Q: What does PBEsol give for a (11-20)-oriented surface of Au5CuSn6 (No. 162) (3.7 Å thick)?
A: The E_surf is 0.63 J m-2.

Task: estimate the PBEsol result for a (010)-oriented surface of La2Sb (No. 62) (10.1 Å thick).
Answer: E_surf 0.85 J m-2

Q: What does HISS give for the (010) surface of Ni3Cu (C2/m) (3.7 Å film) (remark: doubtful: it includes the strain energy of another functional's geometry)?
A: The E_surf is 1.64 J m-2.

Task: estimate the HSE06 result for a (111)-oriented surface of Sc6Al2O (No. 225) (10.1 Å thick) (remark: doubtful: it includes the strain energy of another functional's geometry).
Answer: E_surf 1.33 J m-2

Task: estimate the PBEsol result for the (010) surface of SrInSn4 (Immm) (10.5 Å film).
Answer: E_surf 0.70 J m-2

Task: estimate the HSE06 result for a (110)-oriented surface of Cu7Al3 (No. 12) (7.1 Å thick) (remark: doubtful: it includes the strain energy of another functional's geometry).
Answer: E_surf 1.46 J m-2

Task: estimate the HSE06 result for a (0001)-oriented surface of hcp Ca (12.8 Å thick) (remark: doubtful: it includes the strain energy of another functional's geometry).
Answer: E_surf 0.45 J m-2

Task: estimate the PET-MAD-S 1.6 (machine-learned potential) result for a (100)-oriented surface of Ti3AuAl2 (No. 65) (5.8 Å thick).
Answer: E_surf 1.93 J m-2

Q: What does r²SCAN give for the (11-20) surface of MgCd3ZnTe5 (R3m) (4.5 Å film)?
A: The E_surf is 0.24 J m-2.

Task: estimate the PBEsol result for a (101)-oriented surface of ScCr2Ga4 (No. 139) (11.8 Å thick) (remark: doubtful).
Answer: E_surf 1.47 J m-2

Q: What does TM give for a (010)-oriented surface of MgHgS2 (No. 33) (4.1 Å thick) (remark: doubtful: it includes the strain energy of another functional's geometry)?
A: The E_surf is 0.40 J m-2.

Task: estimate the MACE-MPA-0 (machine-learned potential) result for a (101)-oriented surface of MoRu3Al2 (No. 123) (8.5 Å thick).
Answer: E_surf 2.83 J m-2

Task: estimate the rev-vdW-DF2 result for a (001)-oriented surface of RhAl8 (No. 139) (7.9 Å thick) (remark: doubtful: it includes the strain energy of another functional's geometry).
Answer: E_surf 1.18 J m-2

Q: What does optPBE-vdW give for a (100)-oriented surface of Sc3PdGe3 (No. 12) (9.5 Å thick) (remark: doubtful: it includes the strain energy of another functional's geometry)?
A: The E_surf is 1.49 J m-2.

Q: What does HSE06 give for a (001)-oriented surface of Mg2La3In4 (No. 12) (17.2 Å thick) (remark: doubtful: it includes the strain energy of another functional's geometry)?
A: The E_surf is 0.74 J m-2.

Task: estimate the vdW-DF result for a (001)-oriented surface of K2RuBr6 (No. 12) (11.8 Å thick) (remark: doubtful: it includes the strain energy of another functional's geometry).
Answer: E_surf 0.18 J m-2

Q: What does PBEsol give for a (101)-oriented surface of TaPd5Al4 (No. 123) (5.8 Å thick)?
A: The E_surf is 2.00 J m-2.

Task: estimate the PBEsol result for a (11-20)-oriented surface of YNbN2 (No. 194) (4.7 Å thick).
Answer: E_surf 2.59 J m-2

Q: What does r²SCAN give for a (110)-oriented surface of Sc4PdGa3 (No. 123) (7.0 Å thick)?
A: The E_surf is 1.32 J m-2.

Q: What does EAM (force field) give for a (110)-oriented surface of FeNi5 (No. 47) (6.0 Å thick)?
A: The E_surf is 1.63 J m-2.

Q: What does HSE06 give for the (10-10) surface of Y6Ga2Al (P-62m) (20.2 Å film) (remark: doubtful: it includes the strain energy of another functional's geometry)?
A: The E_surf is 0.97 J m-2.

Q: What does SevenNet-l3i5 (machine-learned potential) give for a (100)-oriented surface of Sc5Co2In4 (No. 55) (3.7 Å thick)?
A: The E_surf is 0.95 J m-2.

Q: What does r²SCAN give for the (001) surface of CrAg8 (I4/mmm) (8.1 Å film)?
A: The E_surf is 1.06 J m-2.

Q: What does PBEsol give for a (10-10)-oriented surface of Hf6GaP2 (No. 189) (18.5 Å thick)?
A: The E_surf is 2.03 J m-2.

Task: estimate the r²SCAN result for a (101)-oriented surface of Mg4Pd5Cu (No. 123) (12.3 Å thick).
Answer: E_surf 1.61 J m-2

Q: What does r²SCAN+rVV10 give for the (010) surface of FeSeS (P21/c) (5.5 Å film)?
A: The E_surf is 1.44 J m-2.

Task: estimate the r²SCAN result for the (100) surface of NaLiTe (P4/nmm) (6.7 Å film).
Answer: E_surf 0.45 J m-2

Task: estimate the PET-OMat-S+D3(BJ) (machine-learned potential) result for a (010)-oriented surface of MgVO3 (No. 63) (20.3 Å thick).
Answer: E_surf 0.98 J m-2

Q: What does PET-OMat-S (machine-learned potential) give for a (001)-oriented surface of NbCo (No. 62) (5.0 Å thick)?
A: The E_surf is 2.14 J m-2.

Task: estimate the PET-OMat-S (machine-learned potential) result for a (110)-oriented surface of Rh2ZnB (No. 63) (11.2 Å thick).
Answer: E_surf 1.80 J m-2

Task: estimate the MACE-MPA-0 (machine-learned potential) result for a (001)-oriented surface of Ba2PdO3 (No. 71) (6.6 Å thick).
Answer: E_surf 0.50 J m-2

Q: What does PET-MAD-S 1.6 (machine-learned potential) give for the (010) surface of KCNSe (P21/c) (3.7 Å film)?
A: The E_surf is 0.15 J m-2.